crystal  case  theory  Fermi contact hyperfine coupling a_iso of ¹⁷O [MHz]  anisotropic part b of the ¹⁷O hyperfine interaction (A∥ = a_iso + 2b) [MHz]  electric quadrupole interaction constant eQV_zz/h of O-17 [MHz]  spin-up minus spin-down electron count in the atom's Voronoi cell [electrons]
baddeleyite-type HfO2  F_O-In_Hf, charge +1, spin 1/2, on the O site with 3 Hf at a mean 2.08 Å, about C1 symmetry, nucleus: O with 2 Hf at 2.14 to 2.26 Å and 1 In at 2.20 Å, with the most spin  DD-PBE0 on HSE06 geometries  -44.5  -121  -13.7  0.817